Computed values

Pb2SnSe4 (Cm, #8) by LDA (remark: doubtful: it includes the strain energy of another functional's geometry) → formation energy -0.28 eV per atom
NiCoBaP2 (I-4m2, #119) by r2SCAN → formation energy -0.85 eV per atom
BeCd2HgTe4 (I-42m) by PBEsol → formation energy -0.30 eV per atom
Al4InScN6 (Cm, #8) by LDA (remark: doubtful: it includes the strain energy of another functional's geometry) → formation energy -1.47 eV per atom